amorphous SiO2 surface with an OH density of 4.1 nm⁻², reaction [C2H2O2]H* + RuO4 → [C2H2O2]ORuO2(OH)* at a full inhibitor layer of acetic acid (bound by AcOH + OH* → C2H3O2* + H2O; 3.4 per nm²), 1.45 nm² cell by r²SCAN+rVV10 (remark: not checked against measurements; one patch of a glass that a learned potential made; the slab has a lower form) -> transition-state energy (relative to the separated reactants) 0.78 eV, activation barrier (from the adsorbed state) 1.38 eV, reaction energy (from the separated reactants to the adsorbed products) -1.18 eV
bare tungsten(110), reaction MoCl5 → MoCl4* + Cl* at a full inhibitor layer of pyridine (bound by pyridine → C5H4N* + ½ H2; 4.7 per nm²), 1.48 nm² cell by rev-vdW-DF2//r²SCAN+rVV10 (remark: not checked against measurements; the inhibitors move aside, over an unknown barrier; the top may be a constrained point on the way into the layer) -> transition-state energy (relative to the separated reactants) -0.84 eV, shift of the transition-state energy by the inhibitor (inhibited less uninhibited surface, each at its best site) 5.30 eV
amorphous Si3N4, surface groups: 4.3 NH2/nm² + 4.3 NH/nm², reaction [C6H5S]* + MoO2Cl2 → Cl* + [C6H5S]MoO2Cl at a full inhibitor layer of benzenethiol (bound by PhSH + NH2* → C6H5S* + NH3; 3.4 per nm²), 1.16 nm² cell by r²SCAN+rVV10 (remark: not checked against measurements; its edge-sharing tetrahedra may be unusually reactive; one patch of a glass that a learned potential made; the slab has a lower form) -> transition-state energy (relative to the separated reactants) 0.95 eV, activation barrier (from the adsorbed state) 1.56 eV, reaction energy (from the separated reactants to the adsorbed products) -0.61 eV, reaction energy (from the separated reactants to the separated products) 0.17 eV
bare ruthenium(0001), reaction Ti(NMe2)4 → Ti(NMe2)3* + NMe2* (Ti(NMe2)4 = tetrakis(dimethylamido)titanium) at a full inhibitor layer of bis(dimethylamino)dimethylsilane (bound by SiMe2(NMe2)2 → SiC6H17N2* + ½ H2; 1.9 per nm²), 1.57 nm² cell by r²SCAN+rVV10 (remark: not checked against measurements; a structure isn't fully relaxed; from a constrained structure, not a true saddle; the inhibitors move aside, over an unknown barrier) -> transition-state energy (relative to the separated reactants) 2.14 eV, activation barrier (from the adsorbed state) 2.83 eV, shift of the transition-state energy by the inhibitor (inhibited less uninhibited surface, each at its best site) 5.13 eV
amorphous Al2O3 surface with an OH density of 7.2 nm⁻², reaction Ta(NMe2)5 → Ta(NMe2)4* + NMe2* (Ta(NMe2)5 = pentakis(dimethylamido)tantalum), 1.11 nm² cell by HSE06-D3(BJ)//r²SCAN+rVV10 (remark: r2SCAN+rVV10 missed its lab check on barriers; a higher saddle may lie on the way; a lower path may exist; crowded by its periodic images; one patch of a glass that a learned potential made; other bonds change too; the slab has a lower form) -> transition-state energy (relative to the separated reactants) 1.40 eV
bare Mo(110), reaction Ru(tmm)(CO)3 → C7H5O3Ru* + H* (by C-H scission; Ru(tmm)(CO)3 = tricarbonyl(trimethylenemethane)ruthenium) at a full inhibitor layer of bis(dimethylamino)dimethylsilane (bound by SiMe2(NMe2)2 → SiC6H17N2* + ½ H2; 2.0 per nm²), 1.54 nm² cell by optB88-vdW//r²SCAN+rVV10 (remark: not checked against measurements; an unconfirmed saddle; the inhibitors move aside, over an unknown barrier) -> transition-state energy (relative to the separated reactants) -0.31 eV, shift of the transition-state energy by the inhibitor (inhibited less uninhibited surface, each at its best site) 3.98 eV
amorphous HfO2 surface with an OH density of 6.7 nm⁻², reaction [C5H9O2]* + Hf(NMe2)4 → NMe2* + [C5H9O2]Hf(NMe2)3* (Hf(NMe2)4 = tetrakis(dimethylamido)hafnium) at a full inhibitor layer of pivalic acid (bound by tBuCOOH + OH* → C5H9O2* + H2O; 3.3 per nm²), less one molecule per cell,, 1.19 nm² cell by rev-vdW-DF2//r²SCAN+rVV10 (remark: not checked against measurements; from a constrained structure, not a true saddle; one patch of a glass that a learned potential made) -> transition-state energy (relative to the separated reactants) 0.00 eV, activation barrier (from the adsorbed state) 0.83 eV